According to HSE06 ΔSCF on r²SCAN geometries, B on Al's site next to Ga on Al's site in wurtzite AlN (P63mc) (charge 0, atom: N with 1 B at 1.67 Å, 2 Al at 1.93 Å and 1 Ga at 1.99 Å, 1.7 Å from the defect) (remark: such values missed their lab check) has a N 1s binding energy shift with respect to the pristine bulk of 0.35 eV.

At the HSE06 ΔSCF on r²SCAN+rVV10 geometries level, an N atom (in C4H12HfN2; bonded to 2 C and Hf, and to Zr of the surface; one of 2 alike) of the adsorbed product of the step Hf(NMe2)3* → Hf(NMe2)2* + NMe2* (earlier: Hf(NMe2)4 dissociates at its bond to NMe2) on bare monoclinic ZrO2(-111) (coverage 0.75 per nm²) (remark: not checked against measurements; the product may have lower forms) shows a N 1s binding energy shift relative to N bonded to 2 C and one Hf in gas-phase TDMAH of 0.45 eV.